Computed values

| compound | system | method | remark | mixing energy relative to isostructural TaPtS3Se and TaPtS3Te sheets [meV/atom] |
|---|---|---|---|---|
| Ta2Pt2S6TeSe | 2D sheet | revPBE | doubtful: it includes the strain energy of another functional's geometry | -0.333 |